Computed values

r²SCAN predicts that V2O5 (P4/n) (temperature: 900, carriers: electrons, doping: 19) has a mobility of electrons at 900 K by AMSET along the second-best axis of 4 cm²/(V s), a share of polar phonons in the pure crystal's scattering of electrons at 900 K of 98 %, a rate at which polar phonons scatter electrons in the pure crystal at 900 K of 364.5 per ps, a mobility with 10¹⁹ electrons per cm³ at 900 K by AMSET of 3 cm²/(V s), a conductivity with 10¹⁹ electrons per cm³ at 900 K by AMSET of 4 S/cm and a peak power factor with electrons at 900 K by AMSET along the best axis of 7.8 μW/(cm K²).

r²SCAN predicts that 2H-WTe2 (temperature: 900, carriers: electrons, doping: 19) has a mobility of electrons at 900 K by AMSET along the second-best axis of 129 cm²/(V s), a share of polar phonons in the pure crystal's scattering of electrons at 900 K of 66 %, a rate at which polar phonons scatter electrons in the pure crystal at 900 K of 16.8 per ps, a mobility with 10¹⁹ electrons per cm³ at 900 K by AMSET of 62 cm²/(V s), a conductivity with 10¹⁹ electrons per cm³ at 900 K by AMSET of 99 S/cm and a peak power factor with electrons at 900 K by AMSET along the best axis of 145.8 μW/(cm K²).

r²SCAN predicts that TaCu3Po4 (P-43m) (temperature: 900, carriers: electrons, doping: 19) has a mobility of electrons at 900 K by AMSET along the second-best axis of 15 cm²/(V s), a share of polar phonons in the pure crystal's scattering of electrons at 900 K of 82 %, a rate at which polar phonons scatter electrons in the pure crystal at 900 K of 55.7 per ps, a mobility with 10¹⁹ electrons per cm³ at 900 K by AMSET of 12 cm²/(V s), a conductivity with 10¹⁹ electrons per cm³ at 900 K by AMSET of 19 S/cm and a peak power factor with electrons at 900 K by AMSET along the best axis of 30.4 μW/(cm K²).